Simulation summary

## Fe5Pt5Pd2 in C2/m, (100) surface plane, 6.0 Å film
DFT-r2SCAN results
remark: doubtful: it includes the strain energy of another functional's geometry
surface energy per unit area: 2.13 J/m2

## InGeTe2 in R-3m, (11-20) surface plane, 6.4 Å film
DFT-r2SCAN results
surface energy per unit area: 0.35 J/m2

## Pd2AsSe in P21/c, (001) surface, 8.5 Å film
DFT-HSE06 results
remark: doubtful: it includes the strain energy of another functional's geometry
surface energy per unit area: 0.70 J/m2

## CdSn4Se5 in I4/mmm, (100) surface plane, 8.4 Å film
PET-OMat-S (machine-learned potential) results
surface energy per unit area: 0.13 J/m2

## Ag3O4 in P21/c, (010) surface, 13.8 Å film
MACE-MPA-0 (machine-learned potential) results
surface energy per unit area: 0.74 J/m2

## MgCd2Hg2Te5 in R3m, (11-20) surface plane, 4.6 Å film
DFT-r2SCAN results
surface energy per unit area: 0.20 J/m2

## V5Mo3 in P4/mmm, (110) surface plane, 10.7 Å film
DFT-PBEsol results
surface energy per unit area: 2.85 J/m2

## WCoGe in P-62m, (10-10) surface, 10.4 Å film
DFT-HSE06 results
remark: doubtful: it includes the strain energy of another functional's geometry
surface energy per unit area: 2.56 J/m2

## YCoGe2 in Cmcm, (100) surface plane, 8.2 Å film
PET-OMat-S (machine-learned potential) results
surface energy per unit area: 1.14 J/m2

## Co4PtNi4 in I4/mmm, (110) surface plane, 10.6 Å film
PET-OMat-S (machine-learned potential) results
surface energy per unit area: 2.67 J/m2

## Ga3AlP3Sb in R3m, (11-20) surface plane, 4.0 Å film
mBEEF results
remark: doubtful: it includes the strain energy of another functional's geometry
surface energy per unit area: 0.52 J/m2

## Mn2CrGeN in I4/mcm, (100) surface plane, 7.8 Å film
DFT-PBEsol results
remark: doubtful
surface energy per unit area: 2.08 J/m2